Task: estimate the transition-state theory on ωB97M-V//r2SCAN+rVV10 result for the reaction C2H2N3* + H2O → triazole + OH* at a full inhibitor layer of 1,2,4-triazole (bound by triazole + NH2* → C2H2N3* + NH3; 3.4 per nm²) on a-Si3N4 with 4.3 NH2/nm² and 4.3 NH/nm² (1.16 nm² cell, gas at 10 Pa) (remark: r2SCAN+rVV10 missed its lab check on layers' densities and losses; its edge-sharing tetrahedra may be unusually reactive; one patch of a glass that a learned potential made; the slab has a lower form).
Answer: activation energy from the local Arrhenius slope for gaseous product desorption at 250 °C 0.98 eV and log10 of the desorption rate constant of the gaseous product in s⁻¹ at 250 °C 7.3

Task: estimate the transition-state theory on rev-vdW-DF2//r2SCAN+rVV10 result for the reaction C7H18NSi* + H2O → SiMe3(NEt2) + OH* at a full inhibitor layer of (diethylamino)trimethylsilane (bound by SiMe3(NEt2) → SiC7H18N* + ½ H2; 1.9 per nm²) on clean Ru(0001) surface (1.57 nm² cell, gas at 10 Pa) (remark: r2SCAN+rVV10 missed its lab check on layers' densities and losses; other bonds change too).
Answer: activation energy from the local Arrhenius slope for gaseous product desorption at 250 °C 0.87 eV and log10 of the desorption rate constant of the gaseous product in s⁻¹ at 250 °C 9.2

Q: What does transition-state theory on optB88-vdW//r2SCAN+rVV10 give for the reaction Mo(PhEt)2 → Mo(PhEt)* + PhEt (with further changes of bonds; Mo(PhEt)2 = bis(ethylbenzene)molybdenum) on dehydrated amorphous SiO2 with 1.4 free OH groups per nm² and strained, exposed Si atoms (1.45 nm² cell, gas at 10 Pa) (remark: not checked against measurements; one patch of a glass that a learned potential made; other bonds change too; the slab has a lower form)?
A: The activation energy from the local Arrhenius slope for gaseous product desorption at 250 °C is 0.78 eV and the log10 of the desorption rate constant of the gaseous product in s⁻¹ at 250 °C is 10.6.

Q: What does transition-state theory on r2SCAN+rVV10 give for the reaction Ru(dmbd)(CO)3 → Ru(dmbd)(CO)2* + CO (Ru(dmbd)(CO)3 = tricarbonyl(2,3-dimethylbutadiene)ruthenium) on (111)-oriented TiN terminated by a full monolayer of NH instead of the next plane of nitrogen (0.93 nm² cell, gas at 10 Pa) (remark: not checked against measurements; a product has no bond to the surface, and might desorb)?
A: The activation energy from the local Arrhenius slope for gaseous product desorption at 250 °C is 0.12 eV, the log10 of the pre-exponential factor for product desorption in s⁻¹ at 250 °C is 13.8 and the log10 of the desorption rate constant of the gaseous product in s⁻¹ at 250 °C is 12.6.

Q: What does transition-state theory on HSE06-D3(BJ)//r2SCAN+rVV10 give for the reaction O-H* + Hf(NEtMe)4 → O-Hf(NEtMe)3* + HNEtMe (Hf(NEtMe)4 = tetrakis(ethylmethylamido)hafnium) on Si(100)-(2×1), with one OH and one H on each dimer, and every OH on the same side of the row (1.18 nm² cell, gas at 10 Pa) (remark: not checked against measurements; an upper limit)?
A: The activation energy from the local Arrhenius slope for gaseous product desorption at 250 °C is 0.66 eV and the log10 of the desorption rate constant of the gaseous product in s⁻¹ at 250 °C is 13.0.

Q: What does transition-state theory on optB88-vdW//r2SCAN+rVV10 give for the reaction Ru(tmm)(CO)3 → Ru(tmm)(CO)2* + CO (Ru(tmm)(CO)3 = tricarbonyl(trimethylenemethane)ruthenium) at a full inhibitor layer of aniline (bound by aniline + OH* → C6H6N* + H2O; 2.7 per nm²) on amorphous MoO3 with 4.1 OH per nm² (a model of molybdenum's native oxide) (1.46 nm² cell, gas at 10 Pa) (remark: not checked against measurements; a structure isn't fully relaxed; one patch of a glass that a learned potential made; with estimated vibrations)?
A: The activation energy from the local Arrhenius slope for gaseous product desorption at 250 °C is 0.21 eV and the log10 of the desorption rate constant of the gaseous product in s⁻¹ at 250 °C is 12.2.

Q: What does transition-state theory on r2SCAN+rVV10 give for the reaction [C2H5S2]* + HfCl4 → Cl* + [C2H5S2]HfCl3 at a full inhibitor layer of 1,2-ethanedithiol (bound by ethanedithiol + OH* → C2H5S2* + H2O; 3.3 per nm²) on amorphous HfO2 with 6.7 OH/nm² (1.19 nm² cell, gas at 10 Pa) (remark: not checked against measurements; one patch of a glass that a learned potential made; the separated products may be too high; with estimated vibrations)?
A: The activation energy from the local Arrhenius slope for gaseous product desorption at 250 °C is 1.18 eV, the log10 of the pre-exponential factor for product desorption in s⁻¹ at 250 °C is 20.2 and the log10 of the desorption rate constant of the gaseous product in s⁻¹ at 250 °C is 8.8.

Q: What does transition-state theory on HSE06-D3(BJ)//r2SCAN+rVV10 give for the reaction Mo(C6H6)(C6H6·H)* + H2 → MoH(C6H6)* + C6H6·H2 on a-Ta2O5 (4.7 OH nm⁻²) bearing O-Mo(C6H6)(C6H6·H)* from O-H* + Mo(C6H6)2 → O-Mo(C6H6)(C6H6·H)* (1.27 nm² cell, gas at 10 Pa) (remark: not checked against measurements; one patch of a glass that a learned potential made; the slab has a lower form; with estimated vibrations)?
A: The activation energy from the local Arrhenius slope for gaseous product desorption at 250 °C is 2.01 eV and the log10 of the desorption rate constant of the gaseous product in s⁻¹ at 250 °C is -0.6.

Task: estimate the transition-state theory on r2SCAN+rVV10 result for the reaction C8H17S* + H2 → OctSH + H* at a full inhibitor layer of 1-octanethiol (bound by OctSH → C8H17S* + ½ H2; 6.1 per nm²) on clean Cu(111) surface (1.48 nm² cell, gas at 10 Pa) (remark: this method missed its lab check on layers' densities and losses).
Answer: activation energy from the local Arrhenius slope for gaseous product desorption at 250 °C 1.56 eV, log10 of the pre-exponential factor for product desorption in s⁻¹ at 250 °C 20.4 and log10 of the desorption rate constant of the gaseous product in s⁻¹ at 250 °C 5.4

Task: estimate the transition-state theory on optB88-vdW//r2SCAN+rVV10 result for the reaction O-H* + HfCl4 → O-HfCl3* + HCl at a full inhibitor layer of trimethoxy(propyl)silane (bound by Si(nPr)(OMe)3 + H* → SiC5H13O2* + CH4O; 2.0 per nm²), less one molecule per cell, on a-WO3 with 4.1 OH/nm² (W native oxide model) (1.46 nm² cell, gas at 10 Pa) (remark: not checked against measurements; one patch of a glass that a learned potential made; other bonds change too; with estimated vibrations).
Answer: activation energy from the local Arrhenius slope for gaseous product desorption at 250 °C 0.37 eV and log10 of the desorption rate constant of the gaseous product in s⁻¹ at 250 °C 12.4

Q: What does transition-state theory on rev-vdW-DF2//r2SCAN+rVV10 give for the reaction Ru(tmm)(CO)3 → C7H5O3Ru* + H* (by C-H scission, and then H2O leaves to the gas; Ru(tmm)(CO)3 = tricarbonyl(trimethylenemethane)ruthenium) at a full inhibitor layer of ethanol (bound by EtOH + OH* → C2H5O* + H2O; 5.7 per nm²), less one molecule per cell, on model of the native oxide film on cobalt, wurtzite CoO(0001) with bridging OH at a surface density of 5.7 nm⁻² (1.40 nm² cell, gas at 10 Pa) (remark: not checked against measurements; other bonds change too; the inhibitors move aside, over an unknown barrier; this method nearly closes the oxide's gap; with estimated vibrations)?
A: The activation energy from the local Arrhenius slope for gaseous product desorption at 250 °C is 1.14 eV and the log10 of the desorption rate constant of the gaseous product in s⁻¹ at 250 °C is 5.8.

Task: estimate the transition-state theory on r2SCAN+rVV10 result for the reaction O-H* + MoO2(acac)2 → O-MoO2(acac)* + Hacac (MoO2(acac)2 = bis(acetylacetonato)dioxomolybdenum) at a full inhibitor layer of bis(dimethylamino)dimethylsilane (bound by SiMe2(NMe2)2 + H* → SiC4H12N* + C2H7N; 1.8 per nm²) on amorphous Al2O3 with 7.2 OH/nm² (1.11 nm² cell, gas at 10 Pa) (remark: not checked against measurements; one patch of a glass that a learned potential made; the slab has a lower form; with estimated vibrations).
Answer: activation energy from the local Arrhenius slope for gaseous product desorption at 250 °C 0.53 eV, log10 of the pre-exponential factor for product desorption in s⁻¹ at 250 °C 17.9 and log10 of the desorption rate constant of the gaseous product in s⁻¹ at 250 °C 12.8

Task: estimate the transition-state theory on HSE06-D3(BJ)//r2SCAN+rVV10 result for the reaction MoOCl3* + H2 → MoHOCl2* + HCl on amorphous TiO2 with 4.1 OH/nm², functionalized by O-H* + MoOCl4 → O-MoOCl3* + HCl (1.46 nm² cell, gas at 10 Pa) (remark: not checked against measurements; one patch of a glass that a learned potential made; with estimated vibrations).
Answer: activation energy from the local Arrhenius slope for gaseous product desorption at 250 °C 0.32 eV and log10 of the desorption rate constant of the gaseous product in s⁻¹ at 250 °C 11.0